DFT results

We ran LAK on r²SCAN geometries on a Ga atom (bonded to 4 O; 3.50 Å from the defect) at an O vacancy holding two H (charge +2; as one H on metal and a hydroxyl; the missing O was bonded to 2 In and 1 Ga; nearest metals Ga at 1.8 Å, In at 2.4 Å, Zn at 2.9 Å, In at 3.0 Å and In at 3.7 Å) in amorphous InGaZnO4 (cooled at 270 K/ps) (remark: such values missed their lab check; a learned potential made the glass) and found that its nuclear quadrupole coupling constant C_Q of ⁷¹Ga is 22.1 MHz.